crystal; symmetry; case; theory; remark; result
Al3Ir; P63/mmc, No. 194; disorder due to antisite defects, LRO parameter 0.00, ordered = 1, random = 0; DFT (PBEsol); "the perfect host distorts too; the lattice partly rebuilt itself on relaxing; a cell changed shape, which a film might not allow; not fully relaxed"; "density 7.18 g/cm^3; volumetric strain with respect to the ideal crystal with an equal number of sites (error bar of at least 0.5 percentage points) 3.6 %"
pristine surface of amorphous InGaZnO4; -; O atom (bonded to C, and to Zn of the surface) of intact adsorbed HCOOH, adsorbed at an areal density of 0.86/nm²; r²SCAN+rVV10; "one small patch, and a learned potential made the glass; at best metastable, as a reacted form is lower"; "oxygen–carbon bond length 1.24 Å; O–Zn bond length to the surface 2.01 Å; height along the surface normal, measured from the adsorbate-free slab's topmost heavy atom 0.2 Å"